Simulation summary

Ru2Cu (P-6m2) was studied in rSCAN (remark: doubtful: it includes the strain energy of another functional's geometry), where its formation energy equals 0.2 eV per atom.